DFT-r2SCAN gives Ge3RhSr(1 3 1) (space group No. 65) (remark: on (131), next to Rh) a barrier to splitting adsorbed H2 in r2SCAN of 0.00 eV, an energy of H2's fragments side by side in r2SCAN of -0.61 eV and a transition-state energy for splitting H2 in r2SCAN of -0.46 eV. DFT-r2SCAN predicts that AsSc2Te (space group No. 166) has a bulk modulus of 78 GPa. r²SCAN+rVV10 gives the (131) surface of Na3NbSe4 (space group Fdd2) (remark: perhaps lowered by a distortion) a surface energy of 0.35 J/m². DFT-r2SCAN gives AgSc2Te4 (space group R-3m) a volume of 29.1 Å³ per atom. DFT-r2SCAN predicts that F6TiTl2 (space group No. 164) has a density of 6.53 g/cm³, an energy above competing phases of -33 meV/atom and a cohesive energy of 4.57 eV/atom. DFT-r2SCAN gives O12Sm6W (space group No. 148) a volume of 14.5 Å³ per atom. r²SCAN+rVV10 predicts that the (311) surface of Ga7AlSb8 (space group F-43m) has a surface energy of 0.77 J/m². DFT-r2SCAN predicts that KSc20As16Te8 (space group P-3m1) has a formation energy of -1.47 eV per atom.